Computed values

Si(001) 2×1 surface without co-adsorbates, reaction SH* → S* + H* (decomposition of an adsorbed fragment; the group's H moves to a surface Si atom that is two bonds from its site, and its S atom bonds to a surface Si atom that is two bonds from its site) at the two atoms of one dimer (Si-SH and Si-H), 2.36 nm² surface cell
functional: transition-state theory on r2SCAN+rVV10
remark: this method missed its lab check on barriers; a spin crossing wasn't calculated
log10 k (s⁻¹) for barrier crossing from the initial state of the path, 400 °C: 7.6
log10 k (s⁻¹) for barrier crossing from the initial state of the path, 600 °C: 8.7
log10 k (s⁻¹) for barrier crossing from the initial state of the path, 800 °C: 9.4
log10 k (s⁻¹) for barrier crossing from the initial state of the path, 1000 °C: 9.9

bare Si0.5Ge0.5(001)-2×1 surface, epitaxially strained to silicon (−2.0%), reaction SiH2Cl2(g) → SiHCl2* + H* (dissociative adsorption) at the two atoms of one dimer (bare Si and bare Si), 2.36 nm² surface cell
functional: transition-state theory on r2SCAN+rVV10
remark: this method missed its lab check on barriers; one random arrangement of the alloy
lg(k/s⁻¹), adsorbed state → TS, at 800 °C: 10.6
lg(k/s⁻¹), adsorbed state → TS, at 1000 °C: 10.8

a-SiO2 with 4.1 surface OH sites per nm², etch step (*O)2SiF2 + HF(g) + iPrOH(g) → (*O)SiF3 + *OH + CH3(CH(CH3)(OH))(g) (HF breaking the Si-O back bond, with iPrOH as the proton's relay; once the site has reacted with 1 HF), at the silicon atom that originally has 1.57 and 1.58 Å Si-F bonds and 1.60 and 1.61 Å Si-O bonds, losing the 1.61 Å bond, 1.45 nm² per cell
functional: transition-state theory on rev-vdW-DF2//r2SCAN+rVV10
remark: r2SCAN+rVV10 missed its lab check on barriers; one patch of a glass that a learned potential made; one site of one small amorphous model; the products lie above the transition state; the surface is metastable, as it has a lower form
log₁₀[k(25 °C)/s⁻¹] for reaction from the adsorbed complex: 5.0
log₁₀[k(250 °C)/s⁻¹] for reaction from the adsorbed complex: 8.5
log₁₀[k(600 °C)/s⁻¹] for reaction from the adsorbed complex: 10.3